reaction Rh(MeCp)(chd)* + O* → Rh(chd)* + cyclo[C(CH3)(O)CHCHCHCH]* on Rh(211), chd: 1,3-cyclohexadiene
functional: harmonic transition-state theory on optB88-vdW//rev-vdW-DF2
remark: the same calculation in rev-vdW-DF2 missed its lab check on barriers; the barrier may be too low, as DFT didn't follow the whole path; only an estimate, as no saddle converged
log10(kf/s⁻¹) at 200 °C, per site at unit coverages: 0.3
log10(kf/s⁻¹) at 300 °C, per site at unit coverages: 2.5
log10(kf/s⁻¹) at 400 °C, per site at unit coverages: 4.1
log10 of the site-normalized backward rate constant in s⁻¹ at unit coverages, 300 °C: -6.2

N2H4* dissociation to NH2NH* and H* on the PhEt-covered Mo(110) surface (1.7 PhEt/nm²), 1.75 nm² cell, PhEt: ethylbenzene
functional: harmonic transition-state theory on r²SCAN+rVV10//rev-vdW-DF2
remark: the same calculation in rev-vdW-DF2 missed its lab check on clean surfaces' barriers; the search may have missed a lower arrangement of the layer
log10 of the rate constant of the forward reaction in s⁻¹ at 200 °C: 10.2
log10 of the rate constant of the forward reaction in s⁻¹ at 300 °C: 10.7
log10 of the rate constant of the forward reaction in s⁻¹ at 400 °C: 11.1
log10 of the site-normalized backward rate constant in s⁻¹ at unit coverages, 300 °C: -3.7

dissociation of adsorbed COH to adsorbed OH and C on the Ru(0001) surface with atomic oxygen preadsorbed at a coverage of 9.8 nm⁻², slab cell with a surface area of 1.02 nm²
functional: harmonic transition-state theory on rev-vdW-DF2
remark: this method missed its lab check on clean surfaces' barriers; the barrier may be too high, as the path starts above the reactants' lowest state
log10 of the rate constant of the forward reaction in s⁻¹ at 200 °C: -9.9
log10 of the rate constant of the forward reaction in s⁻¹ at 300 °C: -5.9
log10 of the rate constant of the forward reaction in s⁻¹ at 400 °C: -3.0
log10 of the site-normalized backward rate constant in s⁻¹ at unit coverages, 300 °C: 3.3